Computed values

With r2SCAN, we obtain for an O vacancy near the monoclinic-HfO2(001)/amorphous-SiO2 interface (layer: amorphous SiO2, distance from interface 1: 6.2 Å, bonded atoms: 2 Si) (remark: one site in one model; a metastable level in HSE06; includes a wider rearrangement of the stack; not converged with the cell's size; the same calculation in HSE06 missed its lab check) a transition level above valence band of monoclinic HfO2 (+2/+1) of 2.39 eV.